Calculated properties

## ordered Hg0.4Mg0.6S0.2Te0.4Se0.4 (space group Pm)
r2SCANh results
remark: doubtful: it includes the strain energy of another functional's geometry
Hg2Mg3SSe4–Hg2Mg3STe4 mixing energy (R3m endmembers as reference): 11.22 meV/atom